Computed values

* rhombohedral Ga5N2As3 (space group R3m), under an applied pressure of 9 GPa: DFT-HSE06 computed band-gap energy 0.00 eV
* tetragonal K2Sr2AsP (space group P-4m2): DFT-HSE06 computed band-gap energy 1.78 eV
* Sc2In2O (space group R-3m): rVV10 computed band-gap energy 0.00 eV
* orthorhombic NbAu2Ga (space group Cmmm): DFT-PBEsol computed band-gap energy 0.00 eV
* Ga2AlBP4 (space group P-42m), on the lattice of Ga2AlBAs4: evGW@r2SCAN computed band-gap energy 1.64 eV
* orthorhombic Ta2Pd3 (space group Fmmm): PBEsol+DMFT computed band-gap energy 0.00 eV
* tetragonal Ag2ZnAsS4 (space group I-42m), constrained to the Cu2ZnAsS4 lattice: DFT-HSE06 computed band-gap energy 0.00 eV
* tetragonal Ga2SiS (space group I-42d), uniaxial strain ε = -1% along [100]: r2SCAN+D4 computed band-gap energy 1.66 eV
* rhombohedral CaFeBiHfO6 (space group R3): DFT-HSE06 (remark: not the ground state) computed band-gap energy 2.96 eV
* monoclinic Sn2Ge2STe2Se (space group Pm): DFT-HSE06 computed band-gap energy 0.77 eV
* hexagonal Ca3BSbO3 (space group P63/mmc): RS-DDH computed band-gap energy 3.33 eV
* monoclinic bismuth niobate (space group C2/c): LC-ωPBE computed band-gap energy 8.85 eV [expt.: BiNbO4 (phase not stated): band gap = 2.6 eV]
* tetragonal Ta3NbW2Zn2 (space group I4mm): DFT-HSE06 computed band-gap energy 0.00 eV
* tetragonal Li2GaScO4 (space group I-4), constrained to the Li2GaAlO4 lattice: DFT-HSE06 computed band-gap energy 6.33 eV
* orthorhombic ScInAuAl (space group Pmmm): TM computed band-gap energy 0.00 eV
* trigonal In5AlN6 (space group P31m): AK13 computed band-gap energy 1.02 eV